SevenNet-0 (machine-learned potential) gives hexagonal AlNiP (P-6m2) an energy of formation of -0.39 eV per atom.

r2SCAN gives cubic MgY3O (Pm-3m) an energy of formation of -1.33 eV per atom.

r2SCAN predicts that cubic Sc3InN4 (Pm-3m) (at 6 GPa) (remark: without LO-TO splitting) has a top optical phonon of 565 cm⁻¹.

N12 gives orthorhombic In3BAl2Sb6 (Pmm2) an energy of formation of 0.13 eV per atom.

r2SCAN gives rhombohedral Fe3Mo3Pt2 (R32) (remark: doubtful: it relaxed to a cell whose proportions differ from the given one's by over 8%) a net moment of 0.88 μB per atom.

HSE06 predicts that cubic ZrPtPdMg (F-43m) has a volume of 17.2 Å³ per atom.

PBEsol on HSE06 bands + SOC predicts that trigonal InAlN2 (P3m1) has an electron mobility at 300 K (mean over directions) of 981.5 cm²/(V s), an electron mobility at 300 K (in the basal plane) of 960.1 cm²/(V s), an electron mobility at 300 K (along c) of 1024 cm²/(V s), a hole mobility at 300 K (mean over directions) of 37.15 cm²/(V s), a hole mobility at 300 K (in the basal plane) of 47.34 cm²/(V s) and a hole mobility at 300 K (along c) of 16.77 cm²/(V s).

HSE06 predicts that hexagonal HfB2 (under uniaxial strain of +3% in the [11-20] direction) has a lowest optical phonon at the zone centre (negative if imaginary) of 433.4 cm⁻¹.

LDA gives trigonal CaNi2InZn2 (P-3m1) a calculated band gap of 0.00 eV.

r²SCAN+D4 gives MgHg3Te4 (P-43m) a volume of 34.6 Å³ per atom.

AM05 gives LiSc2TaO6 (R3) (remark: doubtful: it includes the strain energy of another functional's geometry) an energy of formation of -3.07 eV per atom.

r²SCAN+D3(BJ) predicts that monoclinic MgAs2O6 (C2/m) has a static permittivity of 17.0.

HISS predicts that cubic Ru2Si (Fm-3m) has a calculated band gap of 0.00 eV.

r2SCAN gives β-AlGaO3 a bulk modulus of 195 GPa.

HSE06+D3 gives monoclinic AuS (C2/m) (biaxial ε∥ = -2.25%, (100) plane) a volume of 22.3 Å³ per atom.

PET-MAD-S 1.6 (machine-learned potential) predicts that rhombohedral CaHgI2 (R-3m) has a volume of 43.6 Å³ per atom.